crystal	symmetry	functional	DOS near E_F (about ±0.2 eV) [states/eV per atom]	Hill-averaged shear modulus G_H [GPa]	aggregate Young's modulus Y (VRH) [GPa]	C11 [GPa]	C12 [GPa]	C44 [GPa]
YZrAl4	F-43m	HSE06	0.273	83.83	197.1	227.4	38.05	77.30